Simulation summary

S2 Se4 Ta2 Ti1 [P3m1, trigonal] was studied in r²SCAN+rVV10, where its nearest-neighbour Ti–S distance equals 2.46 Å and its nearest-neighbour Ta–Se distance equals 2.59 Å.

Within r2SCAN, Pd6 Ru1 V2 [C2/m, monoclinic] is found to have a nearest-neighbour V–Ru distance of 2.62 Å, a nearest-neighbour V–Pd distance of 2.63 Å and a d_NN(Pd–Pd) of 2.65 Å.

Within r²SCAN+rVV10, C5H6AgClN4O6 [P-1, triclinic] is found to have a nearest-neighbour O–H distance of 0.97 Å, a nearest-neighbour C–H distance of 1.08 Å, a nearest-neighbour C–O distance of 1.30 Å, a nearest-neighbour C–N distance of 1.32 Å, a nearest-neighbour O–Cl distance of 1.45 Å and a nearest-neighbour Ag–N distance of 2.14 Å.

Within r²SCAN+rVV10, Ca2 Ga2 O2 Se3 [P-3m1, trigonal] is found to have a nearest-neighbour Ga–O distance of 1.77 Å, a nearest-neighbour Ca–O distance of 2.44 Å, a nearest-neighbour Ga–Se distance of 2.46 Å and a nearest-neighbour Ca–Se distance of 2.86 Å.